According to PET-OMat-S (machine-learned potential), Ga2GeTe [R-3m] has a shear modulus (VRH average) of 20.14 GPa, an E_Hill of 53.81 GPa, an elastic modulus C11 of 85.14 GPa, an elastic modulus C12 of 45.75 GPa, an elastic modulus C13 of 40.43 GPa and an elastic modulus C33 of 71.60 GPa.